First-principles data

Al6PAs5 (C222), (001) biaxial strain, ε = -0.75% by hybrid DFT (HSE06) → calculated band gap Eg 2.0 eV
SeOF2 (Pca21) by HSE06+D3(BJ) → lowest q = 0 optical phonon frequency ν_opt (minus sign if imaginary) 43.08 1/cm
TiSnPtSe6 (P312), at 3 GPa by r2SCAN+rVV10+SOC → atomic volume 22 A^3/atom
BaCaSnSb2 (Cmc21) by DFT (r2SCAN) → direction-averaged hole mass mh (harmonic mean) 0.283 m_0
ZrS2 (P21/c) by DFT (r2SCAN) → formation energy from the elements -1.8 eV/atom [measured: ZrS2 (P-3m1): formation enthalpy = -135.3 kcal/mol (298 K)]
WFe3 (Pm-3m) by DFT (r2SCAN) → magnetic moment per atom 1.0 μB per atom
1T-TiSe2, uniaxial strain ∥ [1-100]: -1.2% by PBEsol+DMFT → largest long-lived d-shell local moment in the paramagnetic state 0.012 μ_B, maximum equal-time d-shell moment 1.474 μ_B, quasiparticle mass renormalization 1.098
MgZn3S2Se2 (R3m), +0.5% uniaxial strain along [0001] by DFT (r2SCAN) → lowest q = 0 optical phonon frequency ν_opt (minus sign if imaginary) 46.17 1/cm, mean high-frequency relative permittivity 5.368, n_avg (long-wavelength limit, mean over directions) 2.317, Δn (ne − no) -0.008
Ti3Rh2CoAl3 (P-62m) by optB88-vdW → atomic volume 15 A^3/atom
Pd3CoFe2 (P2/m) by HSE12s → calculated band gap Eg 0.0 eV
Al3TaNi2 (Cmmm) by PET-OMat-S (machine-learned potential) (remark: without LO-TO splitting) → top zone-centre optical mode 384 1/cm
ZnO, (10-10) biaxial strain, ε = -1% by DD-PBE0 → calculated minimum direct band gap 2.951 eV [measured: unstrained ZnO (P63mc): band gap = 3.2 eV (bulk)]
ZnCoY2C (P4/mmm) by rSCAN → atomic volume 18 A^3/atom
InAsO4 (I41/a) by DFT-PBEsol → calculated minimum direct band gap 1.502 eV
NiAl2 (Fm-3m) by DFT (LDA) → lowest q = 0 optical phonon frequency ν_opt (minus sign if imaginary) 282.9 1/cm
MgP2O6 (P-31m) by RPA@r2SCAN → formation energy from the elements -2.4 eV/atom